First-principles data

AuBi, (10-10) film, about 12 Å thick, with Sb for the outermost Bi by DFT-PBEsol => vacuum work function 4.49 eV
TaAgS2 in P63/mmc, (10-10) facet, 11.4 Å film by DFT-PBEsol => vacuum work function 4.40 eV
MnCoGe in Pnma, (001) surface, 3.5 Å film by DFT-r2SCAN (remark: doubtful) => vacuum work function 4.22 eV
Rb2OsF6 in Fm-3m, (111) facet, 14.9 Å film by r2SCAN+D3(BJ)-ATM (remark: doubtful: the run may have ended in a false, metastable or unconverged electronic or spin state) => vacuum work function 3.91 eV
V3WAl2C2 in P3m1, (11-20) facet, 5.8 Å film by DFT-HSE06 => vacuum work function 3.93 eV
YNiCuZn in R3m, (11-20) surface, 4.1 Å film by DFT-HSE06 => vacuum work function 3.91 eV
MoIrAl in Imma, (100) facet, 13.7 Å film by optB86b-vdW => vacuum work function 5.12 eV
Ge4C in C2/m, (110) surface, 7.2 Å film by DFT-PBEsol => vacuum work function 4.28 eV
Pd2Au3CuSn6 in P-3m1, (10-10) facet, 10.9 Å film by BEEF-vdW => vacuum work function 4.45 eV
Au5AgZn4 in P4/mmm, (110) facet, 6.4 Å film by DFT (LDA) => vacuum work function 4.71 eV
VAu in P21/m, (010) facet, 5.5 Å film by DFT-r2SCAN => vacuum work function 4.22 eV
TaNb2Ru5 in Pbam, (100) facet, 8.1 Å film by DFT-HSE06 => vacuum work function 4.11 eV